crystal & symmetry & system & theory & remark & density of states within about 0.4 eV of the Fermi energy [states/eV per atom] \\
\hline
ordered Hf0.6Zr0.4C & R-3m & - & LAK & - & 0.126 \\
SnGeSi & P-3m1 & phosphorus dopant on a silicon site (P_{Si}), 1 of 8 replaced & r2SCAN meta-GGA & - & 0.123 \\
Al3In & R-3m & Sn substituting for In, under -1.5% of biaxial strain in the (111) plane, 25% Sn & DFT (PBEsol) & - & 0.421 \\
rock-salt tin monophosphide & Fm-3m & - & DFT (PBEsol) & - & 0.322 \\
Mg6AgIn & P4/mmm & - & DFT (PBE) & - & 0.393 \\
LiYCu4 & F-43m & neutral Cu vacancy, 24-atom cell & DFT (PBEsol) & - & 0.517 \\
Pd3P & Pnma & As substituting for P, 1 in 8 & r2SCAN meta-GGA & - & 0.352 \\
FeB-type titanium monosilicide & - & - & TPSS & - & 0.405 \\
ordered Hf0.5Ti0.5N & P4/mmm & - & revTPSS & - & 0.384 \\
gallium bismide & P4/nmm & - & PBE+D3(BJ) & - & 0.363 \\
tantalum disulphide & - & 2D slab & r2SCAN meta-GGA & doubtful & 0.606 \\
PtSSe & P2_1/m & - & DFT-LDA & doubtful: the average over energy may be far from the value at the Fermi level itself, and can even change the other way & 0.211 \\